Calculated properties

Cu2SrGeS2Se2 (space group No. 5)
functional: r2SCAN
mean Cu-site bond distance (CN = 5): 2.674 Å